DFT results

HSEsol predicts that La11CeAu12Bi16 (P-4) has a density of 11.42 g/cm3 and a decomposition energy ΔE_d (compound minus competing phases) of -4 meV per atom.

r²SCAN gives ZnSn(BO3)2 (R-3) a density of 5.20 g/cm3, a decomposition energy ΔE_d (compound minus competing phases) of 5 meV per atom and a cohesive energy per atom of 5.58 eV per atom.

r²SCAN predicts that Nb3GaSi (Pmc21) has a density of 7.67 g/cm3, a decomposition energy ΔE_d (compound minus competing phases) of 6 meV per atom, a cohesive energy per atom of 5.97 eV per atom and an electronic density of states at the Fermi level N(E_F) of 0.31 per eV per atom.

r2SCAN+rVV10 predicts that BeSiSb2 (I-42d) has a density of 4.79 g/cm3, a decomposition energy ΔE_d (compound minus competing phases) of 39 meV per atom and a cohesive energy per atom of 3.53 eV per atom.

r²SCAN predicts that Ir3B2 (Fdd2) has a density of 16.73 g/cm3, a decomposition energy ΔE_d (compound minus competing phases) of 31 meV per atom, a cohesive energy per atom of 6.96 eV per atom and an electronic density of states at the Fermi level N(E_F) of 0.57 per eV per atom.

r²SCAN gives Hf6Fe16Si7 (Fm-3m) a density of 9.30 g/cm3, a decomposition energy ΔE_d (compound minus competing phases) of 63 meV per atom, a cohesive energy per atom of 5.42 eV per atom and an electronic density of states at the Fermi level N(E_F) of 0.69 per eV per atom.

r²SCAN predicts that Ti5Ni2Zn4 (I4/mmm) has a density of 6.44 g/cm3, a decomposition energy ΔE_d (compound minus competing phases) of 73 meV per atom, a cohesive energy per atom of 3.77 eV per atom and an electronic density of states at the Fermi level N(E_F) of 0.75 per eV per atom.

r²SCAN gives Nb4Rh4P4H (Pm) (non-spin-polarized) a density of 8.70 g/cm3, a cohesive energy per atom of 5.69 eV per atom and an electronic density of states at the Fermi level N(E_F) of 0.506 per eV per atom.

r2SCAN+rVV10 gives CrTa2S6 (C2/m) a density of 5.64 g/cm3, a decomposition energy ΔE_d (compound minus competing phases) of 10 meV per atom, a cohesive energy per atom of 5.44 eV per atom and an electronic density of states at the Fermi level N(E_F) of 0.26 per eV per atom.

r2SCAN+rVV10 gives Pb31FeSe32 (Pm-3m) a density of 8.17 g/cm3, a decomposition energy ΔE_d (compound minus competing phases) of 18 meV per atom, a cohesive energy per atom of 3.57 eV per atom and an electronic density of states at the Fermi level N(E_F) of 0.00 per eV per atom.

r²SCAN predicts that Sn7Ge16MoO48 (P1) has a density of 4.96 g/cm3, a decomposition energy ΔE_d (compound minus competing phases) of 87 meV per atom and a cohesive energy per atom of 4.91 eV per atom.

GGA-PBEsol predicts that Sr3AgSn3 (C2/m) has a density of 5.66 g/cm3, a decomposition energy ΔE_d (compound minus competing phases) of 1 meV per atom and an electronic density of states at the Fermi level N(E_F) of 0.30 per eV per atom.